r²SCAN+rVV10 predicts that Ba₇ZnBi₂O₂ (I4/mmm) has a density of states at the Fermi energy of 0.18 per eV per atom.